{"formula": "Mo2WHfTe8", "sg": "C2", "xc": "SCAN", "remark": "doubtful: it includes the strain energy of another functional's geometry", "alloy formation enthalpy from the Cmm2 parent compounds WMoTe4 and HfMoTe4 [meV/atom]": 25.21}